{"compound": "TaIrCoAl", "space_group": "R3m", "system": "-3% biaxial strain in the (110) plane, other dimensions held", "method": "LDA", "magnetic moment [μB per atom]": 0.00}